{"formula": "Rb2NaAsF6", "sg": "Fm-3m", "xc": "N12", "cell volume per atom [Å3/atom]": 16.1}
{"formula": "Hg2Zn2Se3Te", "sg": "Cm", "case": "under biaxial strain of +1.2% in the (001) plane", "xc": "r²SCAN", "cell volume per atom [Å3/atom]": 27.7}
{"formula": "Cd3S2Se", "sg": "Cmc2_1", "xc": "PET-OMAD-S (machine-learned potential)", "cell volume per atom [Å3/atom]": 25.8}
{"formula": "2H-WTe2", "sg": "P6_3/mmc", "case": "under biaxial strain of +0.8% in the (0001) plane", "xc": "rVV10", "cell volume per atom [Å3/atom]": 26.9}
{"formula": "Na2ZnSnS4", "sg": "I-42m", "xc": "r2SCAN+D3(BJ)+SOC", "cell volume per atom [Å3/atom]": 24.3}
{"formula": "CsCl-type FeSi", "case": "under biaxial strain of +2% in the (001) plane", "xc": "HISS", "cell volume per atom [Å3/atom]": 10.0}
{"formula": "F", "sg": "C2/m", "case": "at a pressure of 4.5 GPa", "xc": "r2SCAN+D3(BJ)", "remark": "doubtful", "cell volume per atom [Å3/atom]": 11.1}
{"formula": "Mg2YIn5O2", "sg": "I4/mmm", "xc": "GGA-PBEsol", "cell volume per atom [Å3/atom]": 22.4}